First-principles data

Mg3CdO4 (space group No. 215), same cell size and shape as Mg3ZnO4 by DD-PBE0 => theoretical band gap 4.89 eV
NaCaInF6 (space group No. 143) by DFT (LDA) => theoretical band gap 4.67 eV